Calculated properties

PdH2S4O14 (space group P21/c), (001) surface, ending in O over O and O by r2SCAN+rVV10 → magnetic moment within the atomic spheres of the uppermost Pd atoms 0.00 μ_B
1T-TiTe2 (space group P-3m1), dilute Sn solute by r2SCAN+rVV10 (remark: it replaces Ti) → dissolution energy at saturation 0.78 eV, solute relaxation volume 14.8 Å³ per solute atom